First-principles data

PBEsol run on HfO2 (amorphous, surface OH: 6.7 nm⁻²), band of the Hf-O stretch of OH bonded to Hf (mixed with the bend of OH bonded to Hf; 2 modes per cell) at the reacting site before the step O-H* + MoO2Cl2 → O-MoO2Cl* + HCl, cell area 1.2 nm² (remark: not checked against measurements; one small patch, and a learned potential made the glass) finished: infrared intensity per cell for polarization perpendicular to the surface = 59 km/mol
r2SCAN on HSE06 geometries run on ZrHfO4 (Pc), defect pair of interstitial O and Si on the Hf site, polar orthorhombic phase, Hf and Zr in alternate (001) planes, charge +1, spin 1/2, about C1 symmetry, nucleus: O with 1 Si at 1.88 Å, 1 Hf at 2.09 Å and 1 Zr at 2.19 Å, 2.43 Å from the atom with the most spin (remark: this charge is never the stable one; in a test radical the isotropic part was over 25% off the all-electron value) finished: ¹⁷O isotropic hyperfine coupling constant = -4.06 MHz, ¹⁷O dipolar hyperfine coupling T (A∥ = a_iso + 2T) = -6.78 MHz
HSE06 run on alpha-Al2O3 (R-3c), Ca on Al's site next to Zr on Al's site, charge +2, spin 1, about C1 symmetry, nucleus: Al with 6 O at 1.80 to 2.19 Å, 2.19 Å from the atom with the most spin (remark: the isotropic part lacks core polarization) finished: ²⁷Al principal hyperfine constant A_ii (smallest in magnitude) = -10.8 MHz, intermediate-magnitude principal value of the ²⁷Al hyperfine tensor = -11.5 MHz, largest-magnitude principal value of the ²⁷Al hyperfine tensor = -11.8 MHz
rev-vdW-DF2 run on bare (10-10) surface of AlN, ordered monolayer of the thiol C12H10S (R-SH → RS* + H*, R = biphenyl-4-yl, H* on a surface anion) (remark: this kind of calculation missed its lab check) finished: coverage Γ of lowest E per molecule (tested at 2.59, 3.24 and 4.32) = 3.24 molecules/nm²